Calculated properties

* Zr4SiC2As (P-6m2): r²SCAN closest Zr–C contact distance 2.34 Å, closest Zr–As contact distance 2.74 Å, closest Zr–Si contact distance 2.85 Å
* P2O3 (P21): r2SCAN+rVV10 m*_DOS,h 1.2 m_e, valence band effective density of states N_v at 300 K 3.1e+19 cm⁻³, energy separation between the two highest valence bands 0.48 eV
* perovskite potassium vanadium trifluoride: r2SCAN+U average Bader charge of K 0.90 e, average Bader charge of V 1.61 e, average Bader charge of F -0.84 e
* Y8P3Te4S (R-3m): r2SCAN+rVV10 average Bader charge of Y 1.73 e, average Bader charge of P -2.14 e, average Bader charge of Te -1.42 e, average Bader charge of S -1.71 e
* Cd3BeTe4 (I-42m): r2SCAN+rVV10 shifted to the HSE06 gap ordinary refractive index at 589 nm 3.08, refractive index n in the crystallographic c direction at λ = 589 nm 3.01
* C6H8CdCl2N2 (P21/m): HSE06 calculated band gap 4.2 eV
* SrCaRhP (Amm2): r²SCAN heat of formation -0.9 eV/atom
* SrLa2MgIr (P4/mmm): r²SCAN Sr 4d contribution to N(E_F) in states per eV per Sr atom 0.54, La 5d contribution to N(E_F) in states per eV per La atom 0.61, La 4f contribution to N(E_F) in states per eV per La atom 0.058, Ir 5d contribution to N(E_F) in states per eV per Ir atom 0.16